We ran r2SCAN+rVV10 on the reaction Ge-Ge + HF → Ge-F + H-Ge of one molecule with one Ge-Ge bond in GeSe in the amorphous state (for a typical Ge–Ge bond of 2.55 Å, with 2 Se and 2 Ge neighbors on the attacked atom and 3 Se and 1 Ge on the leaving atom, whose other bonds make angles of 105°, 115° and 132° with this bond) (remark: a learned potential made the glass) and found that its zero-point energy correction to the pre-reaction complex energy (relative to the free gas and the empty glass) is 0.04 eV, its zero-point correction to E_TS, with the free gas and the empty glass as reference is -0.02 eV and its ZPE-corrected minus uncorrected reaction energy (both measured from the free gas and the empty glass) is 0.02 eV.